Calculated properties

r²SCAN with HSE06 band edges predicts that Mo3Si on AlGaAs2(001) (remark: this method failed a lab check: a barrier's change between two contacts on one III–V crystal; this method failed a lab check: a barrier's change between two nitrides or other such compounds on Si or Ge) has a ΦBn of 0.845 eV and a ΦBp of 0.894 eV.

DFT-r2SCAN gives the (310) surface of LiPd4Cd8 [I4/mmm, #139] a surface energy of 0.90 J/m2.

r²SCAN+rVV10 gives TiAl(101) on LiYF4(112) (scheelite structure) (remark: this method failed a lab check: a work of adhesion's change between two substrates) a work of separation of 0.740 J/m2, a work of adhesion (capped at twice the metal surface energy) of 0.743 J/m2 and a wetting angle of 130 degrees.

r²SCAN+rVV10 with HSE06 band edges predicts that the La4O4Se3 (100) [Amm2]/CaSe (100) [Fm-3m] heterojunction has a band offset VBM(film) − VBM(substrate) of -0.254 eV and a band offset CBM(film) − CBM(substrate) of -0.872 eV.